Within DFT (r2SCAN), Ba8Al10O41B12 (space group P-1, triclinic) is found to have a ⟨q_Bader⟩(Ba) of 1.66 e, a ⟨q_Bader⟩(Al) of 2.57 e, a ⟨q_Bader⟩(B) of 2.42 e and a ⟨q_Bader⟩(O) of -1.66 e.

Within r2SCAN+rVV10, Pb3BrCl5 (space group C2/m, monoclinic) is found to have a ⟨q_Bader⟩(Pb) of 1.34 e, a ⟨q_Bader⟩(Br) of -0.61 e and a ⟨q_Bader⟩(Cl) of -0.68 e.

Ga2PtRh3 (space group Pmc21, orthorhombic) was studied in DFT (r2SCAN), where its ⟨q_Bader⟩(Rh) equals -0.31 e, its ⟨q_Bader⟩(Pt) equals -0.55 e and its ⟨q_Bader⟩(Ga) equals 0.74 e.

Zn11Ca (space group I41/amd, tetragonal) was studied in DFT (r2SCAN), where its ⟨q_Bader⟩(Ca) equals 1.39 e and its ⟨q_Bader⟩(Zn) equals -0.13 e.

Within DFT (r2SCAN), PdPt2Ge (space group Fmmm, orthorhombic) is found to have a ⟨q_Bader⟩(Pt) of -0.38 e, a ⟨q_Bader⟩(Pd) of -0.04 e and a ⟨q_Bader⟩(Ge) of 0.79 e.

Within DFT (r2SCAN), InPdNi4 (space group F-43m, cubic) is found to have a ⟨q_Bader⟩(Ni) of -0.11 e, a ⟨q_Bader⟩(Pd) of -0.33 e and a ⟨q_Bader⟩(In) of 0.77 e.

Within DFT (r2SCAN), NaMg3Al6Si6O31B3H4 (space group R3m, rhombohedral) is found to have a ⟨q_Bader⟩(Na) of 0.90 e, a ⟨q_Bader⟩(Mg) of 1.76 e, a ⟨q_Bader⟩(Al) of 2.61 e, a ⟨q_Bader⟩(H) of 0.58 e, a ⟨q_Bader⟩(Si) of 3.34 e and a ⟨q_Bader⟩(B) of 2.44 e.

Hf2Co21B6 (space group Fm-3m) was studied in DFT (r2SCAN), where its ⟨q_Bader⟩(Hf) equals 1.64 e, its ⟨q_Bader⟩(Co) equals -0.01 e and its ⟨q_Bader⟩(B) equals -0.52 e.

Within DFT (r2SCAN), BiBa3RbO6 (space group R-3c, rhombohedral) is found to have a ⟨q_Bader⟩(Rb) of 0.79 e, a ⟨q_Bader⟩(Ba) of 1.57 e, a ⟨q_Bader⟩(Bi) of 2.41 e and a ⟨q_Bader⟩(O) of -1.32 e.

TbTi2Ga4 (space group I4/mmm) was studied in DFT (r2SCAN), where its ⟨q_Bader⟩(Tb) equals 1.44 e, its ⟨q_Bader⟩(Ti) equals 1.03 e and its ⟨q_Bader⟩(Ga) equals -0.88 e.

Rh2RuCr (space group I4/mmm, tetragonal) was studied in DFT (r2SCAN), where its ⟨q_Bader⟩(Cr) equals 0.96 e, its ⟨q_Bader⟩(Ru) equals -0.09 e and its ⟨q_Bader⟩(Rh) equals -0.43 e.

Within DFT (r2SCAN), AlIrTi6 (space group Amm2, orthorhombic) is found to have a ⟨q_Bader⟩(Ti) of 0.67 e, a ⟨q_Bader⟩(Ir) of -2.95 e and a ⟨q_Bader⟩(Al) of -1.09 e.

Pd6HfSb (space group P4/mmm, tetragonal) was studied in DFT (r2SCAN), where its ⟨q_Bader⟩(Hf) equals 1.85 e, its ⟨q_Bader⟩(Pd) equals -0.40 e and its ⟨q_Bader⟩(Sb) equals 0.55 e.

Within DFT (r2SCAN), Zr2Pt9Ag (space group P4/mmm) is found to have a ⟨q_Bader⟩(Zr) of 1.96 e, a ⟨q_Bader⟩(Pt) of -0.47 e and a ⟨q_Bader⟩(Ag) of 0.29 e.

Within r2SCAN+U, CrHoO4 (space group I4122, tetragonal) is found to have a ⟨q_Bader⟩(Ho) of 2.27 e, a ⟨q_Bader⟩(Cr) of 2.11 e and a ⟨q_Bader⟩(O) of -1.10 e.

K4U3O8(AsO4)2 (space group P21/c) was studied in DFT (r2SCAN), where its ⟨q_Bader⟩(K) equals 0.89 e, its ⟨q_Bader⟩(U) equals 3.06 e, its ⟨q_Bader⟩(As) equals 2.81 e and its ⟨q_Bader⟩(O) equals -1.15 e.